When a-Si0.59Al0.27Ca0.14O1.72 is calculated with r²SCAN+rVV10 (remark: a learned potential made the glass), the dens. is 2.544 g/cm^3, the Young's modulus E is 74.2 GPa, the mean cation coordination number is 4.32, the average bond distance is 1.812 Å and the formation energy E_f is -3.08 eV per atom.